Ru(10-15) with adsorbed CH3CCH was studied in RPBE//rev-vdW-DF2 (remark: the same calculation in rev-vdW-DF2 missed its lab check), where its adsorption energy (negative if bound) equals -2.19 eV and its formation energy (against CH4(g) and H2(g)) equals 2.78 eV.
the reactant complex of the gas-phase reaction HfI4 + B(OH)(OSiH3)2 → Hf(OB(OSiH3)2)I3 + HI (singlet; second reactant: a molecular model of boron's hydroxyl; surface modeled: silica) was studied in PBE0-D3(BJ)//ωB97X-D3(BJ) (remark: not checked against measurements), where its enthalpy at 298 K relative to the separated reactants equals -50.1 kJ/mol.
a (100)-cut slab of B1-MgO (Fm-3m) with 12 cationic layers and vacuum on both sides (bare) was studied in r²SCAN+rVV10 (remark: not checked against measurements), where its effective coordination number in cation layer 1 (counted from the surface, mean of both faces) equals 5.0, its effective coordination number in cation layer 2 (counted from the surface, mean of both faces) equals 6.0, its effective coordination number in cation layer 3 (counted from the surface, mean of both faces) equals 6.0, its effective coordination number in cation layer 4 (counted from the surface, mean of both faces) equals 6.0, its effective coordination number in cation layer 5 (counted from the surface, mean of both faces) equals 6.0 and its effective coordination number in cation layer 6 (counted from the surface, mean of both faces) equals 6.0.
the reaction MoBr4(g) + N2H4(g) → Mo(s) + N2(g) + 4 HBr(g) was studied in optB88-vdW//rev-vdW-DF2 (remark: this method missed its lab check, putting depositions too far uphill), where its electronic reaction energy equals 0.83 eV, its reaction free energy with each gas at 1 bar (200 °C) equals -1.49 eV, its reaction free energy with each gas at 1 bar (300 °C) equals -1.86 eV and its reaction free energy with each gas at 1 bar (400 °C) equals -2.24 eV.
O at an interstitial site in a-InGaZnO4 (charge 0, as a peroxide ion, with O bonded to Ga at 1.84 Å, In at 2.18 Å, and O bonded to Zn at 1.98 Å, Zn at 2.02 Å) was studied in r2SCAN (remark: a learned potential made the glass), where its O-O bond length equals 1.466 Å, its highest harmonic wavenumber of the defect's atoms, with the host held equals 923 cm-1 and its mean Bader charge of that O equals -0.70 e.
Within r²SCAN+rVV10, the reaction [C2H3O2]* + MoCl5 → Cl* + [C2H3O2]MoCl4* at a full inhibitor layer of acetic acid (bound by AcOH + OH* → C2H3O2* + H2O; 4.1 per nm²), less one molecule per cell, on a-TiO2 with a surface OH coverage of 4.1 per nm² (1.46 nm² cell) (remark: not checked against measurements; one patch of a glass that a learned potential made; other bonds change too) is found to have a reaction energy (from the separated reactants to the adsorbed products) of -0.48 eV.
An O atom (bonded to 4 In; to 5 In without the defect; 3.53 Å from the defect) at an O vacancy holding one H (charge +1; as H on metal; the missing O was bonded to 3 In and 1 Zn; nearest metals In at 2.0 Å, Zn at 2.5 Å, In at 2.6 Å, In at 2.8 Å and In at 3.0 Å) in amorphous In-Zn oxide (In:Zn = 5:1) was studied in HSE06 on r²SCAN geometries (remark: such values missed their lab check; a learned potential made the glass), where its quadrupole coupling C_Q of ¹⁷O equals -1.90 MHz.
Within r²SCAN+rVV10, the reaction 1/2 Cl2(g) → Cl(surface) on W(110) surface carrying 7.1 adsorbed chlorine atoms per nm², with no termination before adsorption (0.85 nm² cell) (remark: this method missed its lab check) is found to have a mean reaction energy (from zero up to this coverage) of -2.93 eV and a mean reaction energy (from 4.7 per nm² up to this coverage) of -2.65 eV.
H_i in a-In-Zn-O (In:Zn = 1:2) was studied in HSE06 (remark: a learned potential made the glass; probably too shallow; leaves out levels buried in the valence band; some of its traps are shallow in r2SCAN, and may ionise in a larger cell), where its standard deviation over sites of the filled Kohn-Sham level of H (charge -1) equals 0.26 eV.
Cleavage through a sheet of Se on Cu sites in the (111) plane of copper (Fm-3m, No. 225) (4.52 Se per nm² or 1 per 4 primitive cells of the plane, neutral cell, cut between atomic planes 2.06 Å apart) was studied in r2SCAN, where its traction (at a rigid opening of 0.25 Å) equals 12.0 GPa, its traction (at a rigid opening of 0.45 Å) equals 14.2 GPa, its traction (at a rigid opening of 0.65 Å) equals 13.4 GPa, its traction (at a rigid opening of 0.9 Å) equals 11.2 GPa, its traction (at a rigid opening of 1.4 Å) equals 6.45 GPa and its traction (at a rigid opening of 2.2 Å) equals 2.47 GPa.
The ligand transfer F* + SiCl2(CH3)2 → Cl* + SiFCl(CH3)2, which hands Cl to a top Al atom (originally bonded to 5 F) on 5-coordinate surface site on α-AlF3(01-12) (1.92 nm² cell) was studied in transition-state theory on ωB97M-V//r²SCAN+rVV10 (remark: r2SCAN+rVV10 missed its lab check on barriers; the products lie above the transition state), where its log10 of the rate constant of crossing the barrier in s⁻¹ (from the adsorbed state, 150 °C) equals 8.1, its log10 of the rate constant of crossing the barrier in s⁻¹ (from the adsorbed state, 250 °C) equals 8.8 and its log10 of the rate constant of crossing the barrier in s⁻¹ (from the adsorbed state, 350 °C) equals 9.3.
Within optB88-vdW//rev-vdW-DF2, B atom transfer from adsorbed BBB to the Al-terminated RuAl(100) surface, leaving B2* (remark: not checked against measurements) is found to have a reaction energy (each species adsorbed separately) of 1.86 eV.